r2SCAN meta-GGA gives a (110) slab of ZrRh2Cd [Fm-3m, #225] a surface energy per unit area of 1.7 J/m^2.

r2SCAN meta-GGA gives a (111) slab of Ta4NiAl [P4/mcc, #124] (spin polarisation off) a surface energy per unit area of 2.8 J/m^2.

r2SCAN+rVV10 predicts that a (110) slab of Li2CuGe [F-43m, #216] has a surface energy per unit area of 1.1 J/m^2.

r2SCAN+rVV10 gives a (10-2) slab of SrBi2 [P2_1/m, #11] a surface energy per unit area of 0.5 J/m^2.

r2SCAN+rVV10 gives a (12-32) slab of PtBrCl [R-3m, #166] a surface energy per unit area of 0.2 J/m^2.

r2SCAN meta-GGA predicts that a (20-1) slab of CaCu2Sn2 [C2/m, #12] has a surface energy per unit area of 0.9 J/m^2.

r2SCAN+rVV10 gives a (010) slab of ordered Mg0.75Cd0.25Se [Pmn2_1, #31] a surface energy per unit area of 0.5 J/m^2.

r2SCAN+rVV10 gives a (10-1) slab of phosphorus trioxide [P2_1/m, #11] a surface energy per unit area of 0.1 J/m^2.